Calculations on the product complex of the gas-phase reaction Hf(CH3O)(MeCp)2(CH3) + Si(OH)(NH2)3 → Hf(OSi(NH2)3)(MeCp)2(CH3) + CH3OH (singlet; second reactant: a molecular model of a silanol on nitride; surface modeled: silicon nitride) with PW6B95-D3(BJ)//ωB97X-D3(BJ) (remark: not checked against measurements) yield an enthalpy at 298 K with respect to the infinitely separated reactants of -56.3 kJ mol⁻¹.

With r2SCAN-D4//ωB97X-D3(BJ), we obtain for the reactant complex of the gas-phase reaction MoCl5 + cyclo[NHSiH2NHSiH2] → Mo(cyclo[NSiH2NHSiH2])Cl4 + HCl (doublet; second reactant: a molecular model of a silazane ring of two Si; surface modeled: silicon nitride) (remark: not checked against measurements; a structure keeps a stray imaginary mode) an enthalpy at 298 K with respect to the infinitely separated reactants of -82.7 kJ mol⁻¹.

Calculations on the product complex of the gas-phase ligand exchange SiHCl3 + AlI3 → SiCl3I + AlHI2 (singlet) with r2SCAN-D4//ωB97X-D3(BJ) (remark: not checked against measurements) yield an enthalpy at 298 K with respect to the infinitely separated reactants of 83.7 kJ mol⁻¹.

Calculations on an intermediate of the gas-phase ligand exchange CuI + AlH3 → CuH + AlH2I (singlet, with both the old and the new bonds) with r2SCAN-D4//ωB97X-D3(BJ) (remark: not checked against measurements) yield an enthalpy at 298 K with respect to the infinitely separated reactants of -180.5 kJ mol⁻¹.

With r2SCAN-D4//ωB97X-D3(BJ), we obtain for an intermediate in the gas-phase exchange of ligands between HfCl4 and SiH2Cl2 to give HfHCl3 and SiHCl3 (total spin 0, having both the existing and the new bonds) (remark: not checked against measurements) an enthalpy at 298 K with respect to the infinitely separated reactants of 89.7 kJ mol⁻¹.

Calculations on the reactant complex of the gas-phase reaction HfCpCl3 + SiH3NHSiH3 → Hf(N(SiH3)2)Cl3 + CpH (singlet; second reactant: a molecular model of an imide bridge; surface modeled: silicon nitride) with r2SCAN-D4//ωB97X-D3(BJ) (remark: not checked against measurements) yield an enthalpy at 298 K with respect to the infinitely separated reactants of -22.6 kJ mol⁻¹.

With PBE0-D3(BJ)//ωB97X-D3(BJ), we obtain for the pre-reactive complex for the protonolysis reaction BCl3 + CH3OH → BCl2OCH3 + HCl in the gas phase (spin-zero state) (remark: not checked against measurements) an enthalpy at 298 K with respect to the infinitely separated reactants of -49.3 kJ mol⁻¹.

With PBE0-D3(BJ)//ωB97X-D3(BJ), we obtain for the product complex of the gas-phase reaction Si(CH3)3(NHSi(CH3)3) + Si(O)(OSiH3)3 → Si(CH2)(CH3)2(NHSi(CH3)3) + Si(OH)(OSiH3)3 (doublet; second reactant: a molecular model of a non-bridging oxygen, which is an Si-O radical; surface modeled: silica) (remark: not checked against measurements) an enthalpy at 298 K with respect to the infinitely separated reactants of -131.7 kJ mol⁻¹.

Calculations on the reactant complex of the gas-phase abstraction Ir(acac)(CO)2 + OH → Ir(CH3C(O)CHC(CH2)O)(CO)2 + H2O (doublet; acac: acetylacetonate) with r2SCAN-D4//ωB97X-D3(BJ) (remark: not checked against measurements) yield an enthalpy at 298 K with respect to the infinitely separated reactants of -118.5 kJ mol⁻¹.

Calculations on the Ru(CO)4···H2O precursor complex on the gas-phase oxidative-addition pathway to RuH(OH)(CO)4 (spin-zero state) with r2SCAN-D4//ωB97X-D3(BJ) (remark: not checked against measurements) yield an enthalpy at 298 K with respect to the infinitely separated reactants of -31.7 kJ mol⁻¹.

With ωB97M-V//ωB97X-D3(BJ), we obtain for the post-reaction complex for the gas-phase ligand metathesis TaI5 + Al(C2H5)3 → Ta(C2H5)I4 + Al(C2H5)2I (spin-zero state) (remark: not checked against measurements) an enthalpy at 298 K with respect to the infinitely separated reactants of -123.0 kJ mol⁻¹.

Calculations on the complex between the products Pt(CH2CHCH2)(HCOO) and CH3CHCH2 of the gas-phase Pt(CH2CHCH2)2 + HCOOH protolysis (spin-zero state) with ωB97M-V//ωB97X-D3(BJ) (remark: not checked against measurements) yield an enthalpy at 298 K with respect to the infinitely separated reactants of -61.1 kJ mol⁻¹.